First-principles data

- amorphous In-Zn oxide (In:Zn = 1:2), defect-free, quenched sample 6: r²SCAN ΔSCF (remark: such values missed their lab check; a learned potential made the glass) change in the mean binding-energy difference O 1s less In 3d (relative to crystalline In2O3) -0.05 eV, change in the mean binding-energy difference O 1s less Zn 2p (relative to crystalline ZnO) -0.50 eV
- an O vacancy with added N near the interface of amorphous Al2O3 on amorphous InGaZnO4, 1.5 Å into the amorphous InGaZnO4 from interface 1: DFT (r2SCAN) (remark: one site in one model; a nearby site is lower; a lower state of another sort isn't counted; a lower structure may be missing; the passivant doesn't stay bonded at the defect; includes a wider rearrangement of the stack; its depth differs with its charge; not checked against measurements) binding energy (positive if bound) relative to a free N atom (Fermi level at the VBM of amorphous InGaZnO4) 5.21 eV
- Si dangling-bond defect of the Si_2O≡Si type near the interface of HfSiO4 on Si(001), 0.6 Å into the Si from interface 2, the lower (001) face of Si against HfSiO4, total charge 0, reaction: Si• + HCl → Si-Cl + H: LC-ωPBE (remark: one path at one site in one model; the released atom ends up bonded, not free; an end point may not be fully relaxed; the path dips below its end; not checked against measurements) reaction energy (final less initial state) -0.18 eV
- low-cristobalite SiO2(101) (single-silanol coverage: 4.9 nm⁻²), band of the Hf-N stretch of N bonded to two C and Hf (mixed with the rock of CH3 bonded to N; symmetric N-C stretch of CH3 bonded to N; the higher in wavenumber of 2 such; one mode per cell) at the reacting site after the step O-H* + HfCp(NMe2)3 → O-Hf(C5H5)(NMe2)2* + HNMe2, in-plane cell area of 1.6 nm²: rev-vdW-DF2 (remark: the product may have lower forms) mean length of the stretching bonds 2.021 Å